Crystal  Symmetry  Case  Functional  Remark  Result
MnFeZrSi2  I-4m2  Mo substituting for Zr, 1 in 5  DFT (PBEsol)  -  substitution energy 2.77 eV
Hf6GaP2  P-62m  (10-10) surface plane, 18.5 Å film  hybrid DFT (HSE06)  -  work function 3.67 eV
Fe3Ga2  R-3m  Ge substituting for Ga, 1 in 14  DFT (r2SCAN)  -  density of states within about 0.4 eV of the Fermi level 0.485 states/eV per atom; spin polarisation near the Fermi level -41.95 %; net spin moment of the cell 52.28 μB; largest spin moment on one atom 2.714 μB
VMo  P4/nmm  (100) surface plane, 12.2 Å film  MS-B86bl  doubtful: the cells may differ in a second way, such as a distortion that only some of them made, so their differences needn't come from the stated change  density of states within about 0.2 eV of the Fermi level 0.913 states/eV per atom
TaRh  P21/m  -  hybrid DFT (HSE06)  -  density of states within about 0.4 eV of the Fermi level 0.537 states/eV per atom
TaAu2Cu  P4mm  -  DFT (PBEsol)  without LO-TO splitting  highest zone-center phonon frequency 219 cm-1
MgMn2F6  R-3  -  HSE12  -  largest spin moment on one atom 4.415 μB
RhZn7  Fm-3m  -  HISS  -  density of states within about 0.4 eV of the Fermi level 0.268 states/eV per atom